DFT results

Crystal & Symmetry & Case & Theory & Remark & Surface energy γ [J m⁻²] \\
\hline
AgTeSe4 & P2/c & (110) surface, 7.9 Å film & DFT-HSE06 & doubtful: it includes the strain energy of another functional's geometry & 0.01 \\